Calculated properties

Formula  Symmetry  System  Functional  Result
monoclinic Ir₃Ni₃Cu  Cm  -  DFT (r2SCAN)  average of the 12 shortest interatomic distances from the Ir site 2.600 Å
orthorhombic BaMgF₄  Cmcm  uniaxially strained by +1% along [010]  hybrid DFT (HSE06)  maximum distance from Ba to its first-shell neighbors 3.013 Å; ⟨ε⊥⟩ -0.130 %